PET-OMat-S (machine-learned potential) gives O5 Ru1 W1 [Amm2] an incompressibility of 186 GPa.

MACE-MPA-0 (machine-learned potential) predicts that LaTaO4 [I41/amd] has an incompressibility of 111 GPa.

EAM (force field) gives Co1 Ni1 Zr4 [I422] an incompressibility of 126 GPa.

PET-OMAD-S (machine-learned potential) predicts that B3 Ga1 P2 Sb2 [Amm2] has an incompressibility of 105 GPa.

PBEsol gives ZnTiF6 [Fm-3m] an incompressibility of 95 GPa.

PBEsol predicts that Ba2 Ni1 Pt1 S6 [Fm-3m] has an incompressibility of 84 GPa.

PBEsol predicts that Pd2 Si2 Sr1 [P4/nmm] has an incompressibility of 108 GPa.

r2SCAN predicts that In2 Ti1 Zn1 [P4/mmm] has an incompressibility of 94 GPa.

PBEsol predicts that Co4CuIn3 [P4/mmm] has an incompressibility of 150 GPa.

PET-MAD-S 1.6 (machine-learned potential) gives Hf5 Ir1 [C2/m] (in the unit cell of Ta5Ir) an incompressibility of 203 GPa.

PBEsol predicts that Al1 Mn1 Si1 [Pnma] has an incompressibility of 186 GPa.

PET-OMAD-S (machine-learned potential) predicts that Cu6 S5 Se1 [R3m] has an incompressibility of 90 GPa.